Simulation summary

Formula & Symmetry & System & Functional & Result \\
\hline
VMg₄O₅ & I4/m & temperature: 300 & Boltzmann equation in r²SCAN+U & average phonon linewidth-to-frequency ratio at 300 K from the Boltzmann transport equation with r2SCAN+U 0.67 %; off-diagonal share of the phonon thermal conductivity at 300 K in an r2SCAN+U BTE calculation 1.65 % \\
Al₈Mn₃ZnO₁₆ & P4̄m2 & temperature: 300 & Boltzmann equation in r²SCAN+U & average phonon linewidth-to-frequency ratio at 300 K from the Boltzmann transport equation with r2SCAN+U 1.04 %; off-diagonal share of the phonon thermal conductivity at 300 K in an r2SCAN+U BTE calculation 4.02 % \\
MnMg₄O₅ & R3̄m & - & Boltzmann equation in r²SCAN+U & average phonon linewidth-to-frequency ratio at 300 K from the Boltzmann transport equation with r2SCAN+U 1.35 % \\
VPt₂O₆ & I4/m & temperature: 300, grain: 50 & Boltzmann equation in r²SCAN+U & average phonon linewidth-to-frequency ratio at 300 K from the Boltzmann transport equation with r2SCAN+U 0.47 %; off-diagonal share of the phonon thermal conductivity at 300 K in an r2SCAN+U BTE calculation 0.65 % \\
Ni2FeF6 & P42/mnm & temperature: 300 & Boltzmann equation in r²SCAN+U & average phonon linewidth-to-frequency ratio at 300 K from the Boltzmann transport equation with r2SCAN+U 1.66 %; off-diagonal share of the phonon thermal conductivity at 300 K in an r2SCAN+U BTE calculation 5.27 % \\
delafossite CuScO2 & R-3m & temperature: 300 & Boltzmann equation in r²SCAN+U & average phonon linewidth-to-frequency ratio at 300 K from the Boltzmann transport equation with r2SCAN+U 1.60 %; off-diagonal share of the phonon thermal conductivity at 300 K in an r2SCAN+U BTE calculation 0.60 % \\
CuPdO2 & Pmna & temperature: 300 & Boltzmann equation in r²SCAN+U & average phonon linewidth-to-frequency ratio at 300 K from the Boltzmann transport equation with r2SCAN+U 0.50 %; off-diagonal share of the phonon thermal conductivity at 300 K in an r2SCAN+U BTE calculation 0.00 % \\
FeAlB₂O₆ & R3̄ & temperature: 300 & Boltzmann equation in r²SCAN+U & average phonon linewidth-to-frequency ratio at 300 K from the Boltzmann transport equation with r2SCAN+U 0.79 %; off-diagonal share of the phonon thermal conductivity at 300 K in an r2SCAN+U BTE calculation 1.44 % \\
VMnMgF₆ & P4₂nm & temperature: 300 & Boltzmann equation in r²SCAN+U & average phonon linewidth-to-frequency ratio at 300 K from the Boltzmann transport equation with r2SCAN+U 1.85 %; off-diagonal share of the phonon thermal conductivity at 300 K in an r2SCAN+U BTE calculation 7.82 % \\
NiMg₄O₅ & I4/mmm & temperature: 300 & Boltzmann equation in r²SCAN+U & average phonon linewidth-to-frequency ratio at 300 K from the Boltzmann transport equation with r2SCAN+U 0.85 %; off-diagonal share of the phonon thermal conductivity at 300 K in an r2SCAN+U BTE calculation 1.85 % \\
V₂TiCr₂O₁₀ & P2₁/c & temperature: 300 & Boltzmann equation in r²SCAN+U & average phonon linewidth-to-frequency ratio at 300 K from the Boltzmann transport equation with r2SCAN+U 0.99 %; off-diagonal share of the phonon thermal conductivity at 300 K in an r2SCAN+U BTE calculation 4.84 % \\
Cs4KBaNi6O12 & P-1 & temperature: 300 & Boltzmann equation in r²SCAN+U & average phonon linewidth-to-frequency ratio at 300 K from the Boltzmann transport equation with r2SCAN+U 2.05 %; off-diagonal share of the phonon thermal conductivity at 300 K in an r2SCAN+U BTE calculation 30.62 % \\